Simulation summary

Within PET-OMAD-S (machine-learned potential), LaRbAsCl (space group #160) is found to have an elastic stiffness constant C44 of 19.19 GPa.